Simulation summary

According to r²SCAN shifted to the HSE06 gap, Ag2CdO4 (I41/a) has a n_o(589 nm) of 3.07 and an index of refraction along c at a wavelength of 589 nm of 3.47.
According to r²SCAN+U, Cs₄Ca₃PuCl₁₂ (Im-3m, No. 229) has a calculated band gap E_g of 1.07 eV.